Formula & Symmetry & Case & Theory & V/N [Å^3/atom] \\
\hline
orthorhombic intermetallic Fe2Co3PtNi2 & Pmmm, #47 & (001) in-plane biaxial strain of -3% & CHGNet 0.3.0 (machine-learned potential) & 11.5 \\
hexagonal intermetallic MnFeBi & P-62m, #189 & - & DFT (PBEsol) & 16.5 \\